When an O atom (neighbours Ga at 1.78 Å (which has 3 O), In at 2.05 Å (5 O), In at 2.14 Å (6 O); 3.09 Å from the defect) at an O vacancy (charge +1; the missing O was bonded to 3 Ga; nearest metals Ga at 1.9 Å, Ga at 2.0 Å, Ga at 2.4 Å, Ga at 2.9 Å and In at 3.7 Å) in amorphous In-Ga oxide (In:Ga = 1:5) is calculated with DFT (r2SCAN) (remark: a learned potential made the glass; this form is never the stable one in HSE06), the net s spin on the atom (in its PAW sphere) is 0.003 electrons and the net p spin on the atom (in its PAW sphere) is 0.043 electrons.

We ran r2SCAN on r2SCAN+rVV10 geometries on a surface Ge atom (bonded to H and 2 Ge, and to N of the adsorbate; level with the adsorbate-free surface's top heavy atom) beside reacted NF3 (split into F2N (on Ge) and F (on Ge)) on H–Ge(100)(2×1) with one Ge–H bond per dimer atom (adsorbate coverage of 0.78 per nm²) (remark: other products may be lower) and found that its Bader charge of Ge (ground state) is 0.79 e and its Bader charge of Ge (with the core hole, counting its charge) is 0.61 e.

When the gas-phase abstraction Zn(CH3)2 + NH2 → Zn(CH2)(CH3) + NH3 is calculated with PW6B95-D3(BJ)//ωB97X-D3(BJ) (remark: the same calculation in ωB97M-V missed its lab check on activation energies), the activation enthalpy at 298 K (from separated reactants, doublet path) is 22.9 kJ/mol.

When a Ga atom (bonded to 4 O at 1.78 to 1.84 Å) in amorphous oxide of In and Ga in the atomic ratio 1:2 (pristine, quenched model 3) is calculated with LAK on r2SCAN geometries (remark: such values missed their lab check; a learned potential made the glass), the quadrupole coupling C_Q of ⁷¹Ga is -18.4 MHz.

When a Br interstitial defect in θ-alumina [C2/m] (at the energy minimum of the migration path) is calculated with DFT-PBEsol (remark: not checked against measurements), the relaxation volume (charge +1, Fermi level at the valence band top) is 18.5 Å³ and the relaxation volume (charge +1, Fermi level at the conduction band bottom) is 25.7 Å³.

When the polar Pca2₁ phase of Hf0.25Zr0.75O2 with 3.12 cat.% Si (fully relaxed, one Zr24Hf7SiO64 special quasirandom structure (SQS), single-domain, x_1 along the long axis and x_3 along P, with P referenced to fluorite) is calculated with hybrid DFT (HSE06) (remark: not checked against measurements), the elastic constant C11 is 306 GPa, the elastic constant C22 is 388 GPa, the elastic constant C33 is 391 GPa, the elastic constant C23 is 129 GPa, the elastic constant C13 is 87 GPa and the elastic constant C12 is 116 GPa.

When the reaction Ir(EtCp)(CO)2* → Ir(CO)2* + (EtCp)* on Ir(111) precovered with 1.9 (EtCp) per nm² (in-plane cell area 1.61 nm²) is calculated with harmonic transition-state theory on optB88-vdW//rev-vdW-DF2 (remark: the same calculation in rev-vdW-DF2 missed its lab check on clean surfaces' barriers; the barrier may be too high, as the path starts above the reactants' lowest state; may be too fast, as any rise to the separated fragments isn't counted), the log10 of the reaction probability per collision from the gas (300 °C, if the layer doesn't block it) is 0.0.

We ran hybrid DFT (HSE06) on Cl on C's site next to interstitial F in 4H-SiC [P63mc] (on the hexagonal site of C, net spin 1 μB at charge +1 and 0 μB at charge 0) (remark: from an extrapolated curve; such barriers missed their lab check, and real ones can be far lower) and found that its classical capture barrier from the configuration-coordinate curves (hole capture at charge 0) is 2.15 eV.